We ran MS1 on CoPt3Al12 [P4/mmm] and found that its N(E) within ~0.4 eV of EF is 0.394 states/eV per atom.

We ran vdW-DF-C09 on Al₂LaSiZn [I4mm] and found that its formation energy is -0.47 eV/atom.